Mg2PbGeN4 (space group Pmn2_1), on the lattice of Mg2SnGeN4 by HSE → computed Eg 2.0 eV
MgZnO2 (space group R3m), +2.4% biaxial strain in the (10-10) plane by r2SCAN0 → computed Eg 4.3 eV; vs observed: Mg0.5Zn0.5O (alloy): band gap 4.5 eV (film)
SrPdIrGe2 (space group I-4m2) by GGA-PBEsol → computed Eg 0.0 eV
Zr6FeIn2 (space group P-62m) by r²SCAN → computed Eg 0.0 eV
Ga4P3As (space group R-3m) by HSE12s → computed Eg 0.0 eV; vs observed: GaP0.75As0.25 (alloy, F-43m): band gap 2.12 eV (300 K, indirect, single-crystal epitaxial film, optical measurement)
La2SeF2Cl2 (space group R-3m), +2.4% uniaxial strain along [1-100], other dimensions held by HSE06+D3(BJ) → computed Eg 3.7 eV
InAl2AsSb2 (space group Cm) by HSE → computed Eg 0.4 eV
AuBiOTe (space group P4/nmm), on the lattice of AgBiOTe by HSE → computed Eg 0.4 eV
Y2Ir2Cu (space group Immm), -4.5% uniaxial strain along [010], other dimensions held by GGA-PBEsol → computed Eg 0.0 eV
beta-SeO2 by HSE06+D3(BJ) → computed Eg 5.3 eV
InGaSTe2 (space group Cc), -1% biaxial strain in the (001) plane by HSE → computed Eg 2.1 eV
2H-NbS2 (space group P6_3/mmc), +2.4% biaxial strain in the (0001) plane, other dimensions held by r2SCAN+D3(BJ) → computed Eg 0.0 eV; vs observed: unstrained NbS2 (2H, P63/mmc): band gap 0 eV (a metal, no gap)